| Formula | Space group | Theory | Remark | ΔE_mix vs. Pmm2 Zn8SeTe7 and Pmm2 Cd8SeTe7 [meV/atom] |
|---|---|---|---|---|
| ZnCd7SeTe7 | Pmm2 | WC | doubtful: it includes the strain energy of another functional's geometry | 10.46 |
| Zn3Cd5SeTe7 | Pmm2 | HSE06 | doubtful: it includes the strain energy of another functional's geometry | 9.507 |